DFT results

## CCdSeZr (P3m1), +2% uniaxial strain along [0001], other dimensions held
SevenNet-l3i5 (machine-learned potential) results
remark: without LO-TO splitting
highest optical phonon frequency at Γ: 647 cm^-1

## CuW (Pm$\bar{3}$m)
PET-OMat-S (machine-learned potential) results
remark: without LO-TO splitting
highest optical phonon frequency at Γ: 196 cm^-1

## O$_4$TiV (I$\bar{4}$m2)
MACE-MPA-0 (machine-learned potential) results
remark: without LO-TO splitting
highest optical phonon frequency at Γ: 463 cm^-1

## AsIn$_3$Sb$_2$ (Imm2), -1.5% uniaxial strain along [100]
PBEsol results
remark: without LO-TO splitting
highest optical phonon frequency at Γ: 210 cm^-1

## C$_5$PbSi$_4$ (R3m), -2.4% biaxial strain in the (0001) plane
PBE results
remark: without LO-TO splitting
highest optical phonon frequency at Γ: 929 cm^-1

## NaLiI2O6 (Pc)
MACE-MPA-0 (machine-learned potential) results
remark: without LO-TO splitting
highest optical phonon frequency at Γ: 778 cm^-1

## Al$_5$As$_3$P$_2$ (R3m)
GFN1-xTB (tight binding) results
remark: without LO-TO splitting
highest optical phonon frequency at Γ: 428 cm^-1

## B2 MgAg (Pm-3m)
PBEsol results
remark: without LO-TO splitting
highest optical phonon frequency at Γ: 210 cm^-1

## Al$_2$Ru (I4/mmm)
optB88-vdW results
remark: without LO-TO splitting
highest optical phonon frequency at Γ: 441 cm^-1

## Ga$_3$InN$_4$ (P6$_3$mc)
PBEsol results
remark: without LO-TO splitting
highest optical phonon frequency at Γ: 661 cm^-1

## MnFeNi2 (I-4m2)
MEAM (force field) results
remark: without LO-TO splitting
highest optical phonon frequency at Γ: 267 cm^-1

## CdI2-type Br$_2$Mg, +1% biaxial strain in the (0001) plane, other dimensions held
PET-MAD-S 1.6+D3(BJ) (machine-learned potential) results
remark: without LO-TO splitting
highest optical phonon frequency at Γ: 315 cm^-1

## Se$_2$W, free-standing 2D crystal
optB88-vdW results
remark: without LO-TO splitting
highest optical phonon frequency at Γ: 296 cm^-1

## AlAs$_3$Ga$_2$ (P3m1), +2.4% biaxial strain in the (0001) plane
GFN1-xTB (tight binding) results
remark: without LO-TO splitting
highest optical phonon frequency at Γ: 321 cm^-1

## BrGaS (Pmmn)
LDA results
remark: without LO-TO splitting
highest optical phonon frequency at Γ: 347 cm^-1

## MoS$_2$, free-standing 2D crystal, +0.8% uniaxial strain in its plane, at right angles to a shortest lattice vector
REBO (force field) results
remark: without LO-TO splitting
highest optical phonon frequency at Γ: 502 cm^-1